Q: What does r2SCAN+rVV10 give for orthorhombic In4SeS5 (Pmmn)?
A: The E_f is -0.69 eV/atom.

Task: estimate the r²SCAN result for tetragonal Ti3AlC (P4/mbm) (ISPIN = 1).
Answer: E_f -0.67 eV/atom